DFT results

RbTaF6 (R-3, no. 148) / r2SCAN+rVV10 / theoretical band gap: 7.1 eV
NaBeN (Pnma, no. 62), temperature: 300 / PET-MAD, anharmonic (SCPH), static frequency at 300 K, on a structure that the potential relaxed and DFT didn't / static frequency of the lowest optical mode at Γ at 300 K by SCPH in a learned potential: 72 cm⁻¹
RaBaHf2O6 (Fm-3m, no. 225) / HSE / theoretical band gap: 5.2 eV
B3O3F3 (R3, no. 146) / r2SCAN+D4 / energy of formation: -2.7 eV per atom [lab value: B3O3F3 (phase not stated): formation enthalpy = -2454 kJ/mol (298.15 K, solution calorimetry)]